DFT results

Q: What does HSE06 give for a Si dangling bond (backed by three Si) near the interface of HfO2 on Si(001) (0.6 Å into the Si from interface 1, the upper (001) face of Si against HfO2, total charge 0, reaction: Si-H + H′2 → Si-H′ + HH′) (remark: one path at one site in one model; an end point may not be fully relaxed; this method missed its lab check)?
A: The E(initial) w.r.t. isolated passivated site (q = 0) + gas-phase H2 is 0.37 eV and the final-state energy EFS measured from the neutral passivated site and gas-phase H2 at infinite separation is 0.46 eV.

Task: estimate the harmonic transition-state theory on optB88-vdW//rev-vdW-DF2 result for Al(CH3)3* dissociation into Al(CH3)2* and CH3* on Cl-precovered Ru(0001) (5.9 Cl/nm²) (slab area 1.02 × 10⁻¹⁴ cm² per cell) (remark: the same calculation in rev-vdW-DF2 missed its lab check on clean surfaces' barriers; may be too fast, as any rise to the separated fragments isn't counted).
Answer: base-10 logarithm of the forward reaction rate constant in s⁻¹ at 200 °C 11.5, base-10 logarithm of the forward reaction rate constant in s⁻¹ at 300 °C 11.8, base-10 logarithm of the forward reaction rate constant in s⁻¹ at 400 °C 11.9 and log10 of the reactive sticking coefficient at 300 °C, neglecting site blocking by the layer 0.0

Q: What does HSE06 give for a substitutional Cr impurity at the Ti site in anatase titanium dioxide (N↑ − N↓ equivalent to 1 μB at q = +3 and 2 μB at q = +2) (remark: the same atoms are lower as another defect; the spin is unsure; the carrier changes its orbital on the way; such barriers missed their lab check, and real ones can be far lower)?
A: The nonradiative electron capture barrier in the Marcus approximation, charge state +3 before capture is 0.83 eV.

Task: estimate the optB86b-vdW on r²SCAN geometries result for Fe diffusion via vacancies in MoC (molybdenum monocarbide) (space group P-6m2) (on the Mo sublattice, in a pair with one Mo vacancy) (remark: the same calculation in r2SCAN missed its lab check).
Answer: extrinsic diffusion activation energy (fixed vacancy concentration) 2.98 eV

Task: estimate the HSE06 result for a Ga vacancy near the interface of Al2SiO5 on GaN(0001) (6.1 Å into the GaN from interface 1, the Ga face, (0001), of GaN against Al2SiO5, at a site bonded to 4 N) (remark: one site in one model).
Answer: total spin magnetic moment (q = -1) 2 Bohr magnetons, R_min(N-N) across the vacancy (charge -1) 3.42 angstrom and highest Hirshfeld atomic spin density, on N, q = -1 0.74 Bohr magnetons

Task: estimate the r²SCAN result for Li diffusion via vacancies in AuAl2 (purple plague) (space group Fm-3m) (at an Al lattice site with a paired Al vacancy, rich limits bounded by the pure elements or by spontaneously forming vacancies, no competing compounds included) (remark: this method missed its lab check; diffusion in real samples may be far faster).
Answer: Ea for diffusion, equilibrium cv, Au-rich 2.21 eV and Ea for diffusion, equilibrium cv, Al-rich 2.94 eV

Q: What does r²SCAN+rVV10 with HSE06 band edges give for a substitutional Sr impurity at the Al site in Al2SbAs (space group P-4m2) (ordered phase of the alloy) (remark: this method missed its lab check)?
A: The q_max (stable charge states) is 1 e and the lowest value of q among the stable charge states is -1 e.

Task: estimate the r²SCAN result for a substitutional Al impurity at the Si site next to a F interstitial defect in alpha-quartz silica (charge -1, C1 symmetry, atom: the defect's F, with 1 Si and 1 O as neighbours).
Answer: angle at the fluorine atom between its bonds to Si and O 53 degrees

Q: What does PBE0-D3(BJ)/SMD//B3LYP-D4 give for the aqueous cleavage of the Si-Ge bond of Si(GeH3)(OH)2-GeH3 (a cluster model of SiGe) by water (6 further explicit waters, in pure water, associative path) (remark: this method missed its lab check; the change with temperature is unreliable; ωB97M-V's barriers for Ge and SiGe are far above those from measured etch rates)?
A: The per-bond log10 TST rate (rate in s⁻¹) in water alone at T = 80 °C is 1.3 and the per-bond log10 TST rate (rate in s⁻¹) in water alone at T = 160 °C is 1.4.

Task: estimate the optB88-vdW//rev-vdW-DF2 result for H loss from SiH3N(CH3)2* to give SiH2N(CH3)2* and H* on the Si-terminated (111) facet of C54-type TiSi2 already carrying 8.8 Si adatoms per nm² (slab area 1.36 × 10⁻¹⁴ cm² per cell) (remark: the same calculation in rev-vdW-DF2 missed its lab check on clean surfaces' barriers; it binds differently on the clean surface).
Answer: transition-state energy relative to that on the clean surface, both referenced to the gas phase 0.79 eV

Task: estimate the B3LYP-D4/C-PCM result for the first transition state in the aqueous cleavage of the Si-Si bond of SiH3-SiH3 (a cluster model of silicon) by F⁻ (2 further explicit waters, etchant at 1 mol/L, associative path; at this point: Si-F forms).
Answer: silicon–silicon separation along the bond to the leaving group 2.350 angstrom, imaginary frequency (absolute value) 65 1/cm, internuclear distance of the nascent Si–F bond 2.019 angstrom and angle between the incoming and leaving groups at the reaction center 84 degrees

Q: What does LDA give for a bilayer of GaSe-type GaInS2 (S-Ga-In-S from the bottom) on GaSe sliding from AbbA BccB to AbbA CaaC stacking (site letters run upward, cations lowercase and anions uppercase, layers constrained to equal in-plane lattice constants) (remark: not checked against measurements)?
A: The lattice parameter is 3.684 angstrom, the change in the electrostatic potential discontinuity, top-side minus bottom-side vacuum is 44.6 mV, the magnitude of ΔP_2D/2 on switching (out-of-plane dipole per unit area) is 0.197 pC/m, the sliding barrier (out of AbbA BccB stacking) is 16.90 meV per unit cell, the sliding barrier per area (out of AbbA BccB stacking) is 1.438 meV/Å² and the sliding barrier (out of AbbA CaaC stacking) is 15.21 meV per unit cell.

Task: estimate the r²SCAN+rVV10 result for an isolated Se atom on free-standing pristine single-layer 1H-WSe2 (saddle-point configuration for penetration) (remark: bonds of the sheet break open; new bonds form within the sheet; the top is a crossing of two spin states, not a saddle; changing places with one of the sheet's atoms may be far easier).
Answer: total magnetization 2 Bohr magnetons

Task: estimate the HSE06 result for Mo on In's site next to a vacancy of In in bixbyite In2O3 (space group Ia-3) (in its lowest form at each charge) (remark: not checked against measurements).
Answer: relaxation volume in charge state 0 0.1 Å3, lower bound over defect orientations of the formation energy change per unit tensile biaxial strain in the (001) plane, defect charge 0 -42 meV/%, upper bound over defect orientations of the formation energy change per unit tensile biaxial strain in the (001) plane, defect charge 0 23 meV/%, minimum ∂E_form/∂ε over orientations, uniaxial tension along [110] with lateral relaxation, charge state 0 -19 meV/% and strain derivative of the defect formation energy for uniaxial stress along [110] (tensile strain positive), charge state 0, maximum over defect orientations 28 meV/%

Q: What does r²SCAN+rVV10 give for a vacuum-separated Hf0.5Zr0.5O2 (001) slab containing 2 cation planes and constructed from the tetragonal structure (space group P42/nmc) (Miller indices referred to a 3.6 × 3.6 × 5.2 Å cell, alternating Hf and Zr planes, 2 H2O adsorbed per 26 Å² cell on each surface) (remark: not checked against measurements; it may have no barrier to the lower form; sensitive to the arrangement of H; only metastable; the k-mesh can miss a band edge)?
A: The ionisation potential referenced to the higher of the two faces' vacuum levels is 5.68 eV, the ionization energy (IE) on the side with the lower vacuum energy is 5.18 eV, the higher-vacuum-level-side electron affinity is 1.29 eV, the electron affinity Eea of the termination with the lower vacuum energy is 0.79 eV and the calculated Eg (counting any surface states) is 4.38 eV.

Q: What does ωB97M-V/SMD//B3LYP-D4 give for the aqueous-phase reaction Si(OSiH3)(OH)2-OH + OH⁻ breaking the Si-O bond (cluster model of SiO2) (3 extra explicit H2O, [etchant] = 1 M, associative pathway) (remark: this method missed its lab check)?
A: The E_elec(RC) rel. to isolated reactants is -92.6 kJ mol⁻¹, the electronic energy of the first saddle point (Si–O bond formation) measured from the separated reactants is -44.4 kJ mol⁻¹, the electronic energy of the intermediate (IM, adduct) relative to the separated-reactant asymptote is -85.3 kJ mol⁻¹, the electronic energy ΔEel of the second TS (H transfer with rupture of the Si–O bond) referenced to the infinitely separated reactants is -41.5 kJ mol⁻¹ and the E_elec(PC) rel. to isolated reactants is -91.8 kJ mol⁻¹.